Calculated properties

Within r2SCAN ΔSCF on r2SCAN+rVV10 geometries, a surface Mo atom (bonded to H and 10 Mo, and to C of the adsorbate; 0.1 Å above the adsorbate-free surface's top heavy atom) beside intact adsorbed Ta(NtBu)(NEt2)3 on adsorbate-free Mo (110) facet (θ = 0.65 nm⁻²) (remark: its lab check passed, but had no case like this) is found to have a core-level Mo 3d5/2 binding energy (from the Fermi level, calibrated to one measured line) of 227.70 eV, a core-level Mo 3d5/2 binding-energy shift (relative to the substrate's own line) of -0.19 eV, an initial-state part of the Mo 3d5/2 shift (relative to the substrate's own line) of -0.07 eV and a final-state (screening) part of the Mo 3d5/2 shift (relative to the substrate's own line) of -0.12 eV.